Calculated properties

formula	symmetry	functional	cell volume per atom [Å^3/atom]
Cu2CdGeO4	I-42m	r²SCAN	12.7